{"compound": "HCOO on N(CH3)2/Mo(321) at a precoverage of 3.6 N(CH3)2/nm²", "system": "surface cell area 1.11 nm²", "method": "RPBE//rev-vdW-DF2", "remark": "the same calculation in rev-vdW-DF2 missed its lab check on clean surfaces", "formation energy w.r.t. H2O(g) + CH4(g) + H2(g) [eV]": 1.31, "change in E_ads with respect to the pristine surface (positive = less strongly bound) [eV]": 1.03}
{"compound": "Al(CH3)2 on Al-terminated NiAl(100)", "method": "r2SCAN+rVV10//rev-vdW-DF2", "remark": "the same calculation in rev-vdW-DF2 missed its lab check", "E_f [reference phases: Al(s), CH4(g), H2(g)] [eV]": 0.02}
{"compound": "silicon vacancy close to the Si(111)/SiO2 interface", "system": "Si region, 3.8 Å from interface no. 2, 4 Si in the site's first coordination shell, ε_F at the Si valence band top, atoms exchanged with elemental Si", "method": "DFT (r2SCAN)", "remark": "one site in one model; a nearby site is lower; a lower state of another sort isn't counted; not checked against measurements", "formation energy of the defect with charge q = +1 [eV]": 3.97, "formation energy of the defect with charge q = -1 [eV]": 4.46}
{"compound": "O vacancy close to the Al0.25Ga0.75N(0001)/Al2O3 interface", "system": "Ga-face (0001) Al0.25Ga0.75N/a-Al2O3 interface 1, site 3.1 Å into the Al2O3, bonded to 3 Al, E_F = E_VBM of Al0.25Ga0.75N, μ from O2 molecules", "method": "DFT (r2SCAN)", "remark": "one site in one model; not converged with the cell's size; a lower structure may be missing; not checked against measurements", "formation energy of the defect with charge q = +2 [eV]": 1.80}
{"compound": "near-interface H_i at the GaN(1-100)/SiO2 interface", "system": "3.3 Å into the amorphous SiO2 from interface 1, bonded to 1 O at charge +1, bonded to 1 Si at charge -1, Fermi level at the VBM of GaN, against H2 molecules", "method": "hybrid DFT (HSE06)", "remark": "one site in one model; its depth differs with its charge; not checked against measurements", "formation energy of the defect with charge q = +1 [eV]": -2.45}
{"compound": "silicon vacancy close to the Si(001)/Si2N2O interface", "system": "Si region, 2.3 Å from interface no. 1, 4 Si in the site's first coordination shell, ε_F at the Si valence band top, atoms exchanged with elemental Si", "method": "HISS", "remark": "one site in one model; a nearby site is lower; a lower state of another sort isn't counted; not converged with the cell's size; not checked against measurements", "formation energy of the defect with charge q = -2 [eV]": 6.82}
{"compound": "vacant N site near the boundary between non-crystalline Al2O3 and non-crystalline Si3N4", "system": "depth 1.2 Å in a-Si3N4 from interface 2, site with 3 Si bonds, Fermi level at the a-Si3N4 valence-band maximum, referenced to N2 molecules", "method": "DFT (r2SCAN)", "remark": "one site in one model; not checked against measurements", "formation energy of the defect with charge q = -1 [eV]": 6.49}
{"compound": "SiF3 adsorbate on a tetragonal WSi2(112) slab with Si termination and a pre-existing Si adlayer of 14.5 atoms/nm²", "system": "surface cell area 1.24 nm²", "method": "optB88-vdW//rev-vdW-DF2", "remark": "the same calculation in rev-vdW-DF2 missed its lab check on clean surfaces; an adsorbed state may be short-lived; the search may have missed a lower arrangement of the layer", "formation energy w.r.t. HF(g) + SiH4(g) + H2(g) [eV]": -4.90, "change in E_ads with respect to the pristine surface (positive = less strongly bound) [eV]": -0.05}
{"compound": "H at an interstitial site near the interface between HfO2/SiO2 and strained Si0.5Ge0.5(001) (in-plane lattice parameter of Si)", "system": "1.3 Å into the amorphous SiO2 from interface 1, the upper (001) face of Si0.5Ge0.5 against SiO2, bonded to 1 Si at charge +1, bonded to 1 Si at charge -1, Fermi level at the VBM of Si0.5Ge0.5, against H2 molecules", "method": "hybrid DFT (HSE06)", "remark": "one site in one model; not checked against measurements", "formation energy of the defect with charge q = -1 [eV]": 0.76}
{"compound": "O interstitial near the amorphous HfO2/amorphous In2O3 interface", "system": "6.8 Å into amorphous In2O3 from interface 1, bonded to 1 In + 2 O at charge +2 and to 4 In at charge -2, E_F at the VBM of amorphous In2O3, vs O2 molecules", "method": "hybrid DFT (HSE06)", "remark": "one site in one model; includes a wider rearrangement of the stack; the defect moves or rebonds away from this site; not converged with the cell's size; its depth differs with its charge; not checked against measurements", "formation energy of the defect with charge q = -1 [eV]": 3.76}
{"compound": "interstitial Cl near the interface of HfO2/SiO2 on Si(001) (model 2)", "system": "1.7 Å into the amorphous SiO2 from interface 4, the lower (001) face of Si against SiO2, bonded to 1 Si at charge +1, bonded to 1 Hf + 1 Si at charge -1, Fermi level at the VBM of Si, against Cl2 molecules", "method": "DFT (r2SCAN)", "remark": "one site in one model; its depth differs with its charge; not checked against measurements", "formation energy of the defect with charge q = -1 [eV]": -0.48}
{"compound": "SiCl3 adsorbed on a silicon-terminated Mo3Si(110) slab precovered with 8.9 carbon atoms per nm²", "system": "surface cell area 1.35 nm²", "method": "optB88-vdW//rev-vdW-DF2", "remark": "the same calculation in rev-vdW-DF2 missed its lab check on clean surfaces; the surface itself rearranges; an adsorbed state may be short-lived; may include a further rebuilding of the surface", "formation energy w.r.t. HCl(g) + SiH4(g) + H2(g) [eV]": -3.57, "change in E_ads with respect to the pristine surface (positive = less strongly bound) [eV]": 0.25}